Simulation summary

Bi2Fe4O9 [Pbam], compare: mixture by RPBE -> GGA-RPBE energy gap 0.89 eV; vs experiment: band gap = 2.1 eV (approximate value)
ScMnSi2 [Pbam], compare: mixture by RPBE -> GGA-RPBE energy gap 0.00 eV